Calculated properties

BaLiAgGeSe₄ (I4̄, tetragonal), under uniaxial strain of +1% in the [001] direction by PBEsol (remark: doubtful) -> average electronic part of the relative permittivity 7.156, directionally averaged long-wavelength refractive index 2.675
zinc-blende GaN (F4̄3m, cubic), external pressure of 4 GPa by PBE -> average electronic part of the relative permittivity 5.797 [experiment: GaN (zinc blende, F-43m) at ambient pressure: electronic permittivity = 5.35 (single crystal, 300 K)]
HfNCl (R-3m), +2.4% biaxial strain in the (0001) plane by r2SCAN+D3(BJ) -> average electronic part of the relative permittivity 4.782
CsKHCl (P4mm, tetragonal) by LDA -> average electronic part of the relative permittivity 2.694, directionally averaged long-wavelength refractive index 1.641, optical birefringence (extraordinary minus ordinary) -0.039
WMoSe₂Te₂ (P6̄m2, hexagonal), -2.25% biaxial strain in (0001), no Poisson relaxation by PBEsol+D3(BJ) (remark: doubtful) -> average electronic part of the relative permittivity 17.75
LaYO3 (P3m1) by PBEsol -> average electronic part of the relative permittivity 4.663, directionally averaged long-wavelength refractive index 2.159, optical birefringence (extraordinary minus ordinary) -0.046
ScAlN₂ (Pmmn, orthorhombic) by PBE (remark: doubtful) -> average electronic part of the relative permittivity 8.044, directionally averaged long-wavelength refractive index 2.836
half-Heusler HfNiSi by PBE (remark: doubtful) -> average electronic part of the relative permittivity 19.65, directionally averaged long-wavelength refractive index 4.433
beta-NaS by PBE+D3(BJ) (remark: doubtful) -> average electronic part of the relative permittivity 4.093, directionally averaged long-wavelength refractive index 2.023
CdBe₂N₂ (P3̄m1, trigonal), in the unit cell of MgBe₂N₂ by LDA -> average electronic part of the relative permittivity 6.126, directionally averaged long-wavelength refractive index 2.475, optical birefringence (extraordinary minus ordinary) 0.224
Y₂InN₃ (I4/mmm, tetragonal) by PBEsol (remark: doubtful) -> average electronic part of the relative permittivity 10.79
YIn4N5 (C2/m) by PBEsol (remark: doubtful) -> average electronic part of the relative permittivity 10.08, directionally averaged long-wavelength refractive index 3.175
ZnSnO₂ (I4mm, tetragonal) by PBE+D3(BJ) (remark: doubtful) -> average electronic part of the relative permittivity 5.280, directionally averaged long-wavelength refractive index 2.298
hexagonal La₂O₃, (112̄0) plane strained biaxially by -3% by PBE -> average electronic part of the relative permittivity 4.900, directionally averaged long-wavelength refractive index 2.214 [experiment: unstrained La2O3 (P-3m1): electronic permittivity = 4 (from refractive index squared), refractive index = 1.89 (at 2000 nm)]
GeSiO4 (P-421m), on the lattice of SnSiO4 by PBE (remark: doubtful) -> average electronic part of the relative permittivity 4.895, directionally averaged long-wavelength refractive index 2.212
willemite-II Si3N4 (I-43d) by PBE+D3(BJ) -> average electronic part of the relative permittivity 4.665 [experiment: Si3N4 (phase not stated): electronic permittivity = 4]
CsCuO₂ (Cmcm, orthorhombic), +1.5% biaxial strain in (001), no Poisson relaxation by PBEsol (remark: doubtful) -> average electronic part of the relative permittivity 3.948, directionally averaged long-wavelength refractive index 1.987
H2CdO2 (P-3m1), -2.4% biaxial strain in the (0001) plane, other dimensions held by PBEsol+D3(BJ) -> average electronic part of the relative permittivity 3.683, directionally averaged long-wavelength refractive index 1.919, optical birefringence (extraordinary minus ordinary) -0.193 [experiment: unstrained H2CdO2 (P-3m1): refractive index = 1.7 (at 589 nm, along c)]
chalcopyrite MgSiAs₂ by PBE (remark: doubtful) -> average electronic part of the relative permittivity 10.26, directionally averaged long-wavelength refractive index 3.204
BaCuTeF (P4/nmm, tetragonal) by PBEsol (remark: doubtful) -> average electronic part of the relative permittivity 7.133, directionally averaged long-wavelength refractive index 2.671
NaH (Fm3̄m, cubic), (001) plane strained biaxially by +1% by AM05 -> average electronic part of the relative permittivity 3.212, directionally averaged long-wavelength refractive index 1.792, optical birefringence (extraordinary minus ordinary) -0.009 [experiment: unstrained NaH (Fm-3m): refractive index = 1.47 (at 589 nm, 298 K)]
ZnTe (F-43m) by PBEsol (remark: doubtful) -> average electronic part of the relative permittivity 9.059, directionally averaged long-wavelength refractive index 3.010 [experiment: electronic permittivity = 7.28 (sphalerite), refractive index = 2.93 (cubic, point group -43m, single crystal, at 690 nm)]
Ga₂AlPAs₂ (I4̄m2, tetragonal), (001) plane strained biaxially by +1% by PBE (remark: doubtful) -> average electronic part of the relative permittivity 11.80, directionally averaged long-wavelength refractive index 3.435
RuSe₂ (Pnnm, orthorhombic) by PBEsol (remark: doubtful) -> average electronic part of the relative permittivity 19.69, directionally averaged long-wavelength refractive index 4.437